{"compound": "InGaZnO₄ (amorphous, low density, 5.24 g/cm³)", "system": "O atom (bonded to 2 In and 1 Ga at 1.83 to 2.19 Å), undefected host, quenched structure no. 1", "method": "LAK on r2SCAN geometries", "remark": "such values missed their lab check; a learned potential made the glass", "C_Q(¹⁷O) [MHz]": 4.54}
{"compound": "amorphous In-Zn oxide (In:Zn = 1:1)", "system": "O atom (bonded to 2 In and 2 Zn; 3.97 Å from the defect) at an O vacancy holding one H (charge +1; as H on metal; the missing O was bonded to 3 In and 1 Zn; nearest metals In at 2.0 Å, In at 2.3 Å, In at 2.5 Å, Zn at 2.6 Å and Zn at 2.6 Å)", "method": "HSE06 on r2SCAN geometries", "remark": "such values missed their lab check; a learned potential made the glass", "C_Q(¹⁷O) [MHz]": 2.89}
{"compound": "amorphous In-Ga-Zn-O (In:Ga:Zn = 1:1:2)", "system": "O atom (bonded to 2 In and 1 Ga; 3.13 Å from the defect) at an O vacancy holding two H (charge +2; as one H on metal and a hydroxyl; the missing O was bonded to 1 In and 3 Zn; nearest metals Zn at 2.0 Å, Zn at 2.0 Å, In at 2.1 Å, Zn at 2.4 Å and Zn at 3.6 Å)", "method": "HSE06 on r2SCAN geometries", "remark": "such values missed their lab check; a learned potential made the glass", "C_Q(¹⁷O) [MHz]": 6.39}
{"compound": "amorphous Ga-Zn oxide (Ga:Zn = 5:1)", "system": "O atom (bonded to 3 Ga; 2.65 Å from the defect) at an O vacancy (charge +2; the missing O was bonded to 3 Ga and 1 Zn; nearest metals Ga at 1.9 Å, Zn at 2.4 Å, Ga at 2.4 Å, Ga at 2.5 Å and Ga at 3.2 Å)", "method": "HSE06 on r2SCAN geometries", "remark": "such values missed their lab check; a learned potential made the glass", "C_Q(¹⁷O) [MHz]": 6.40}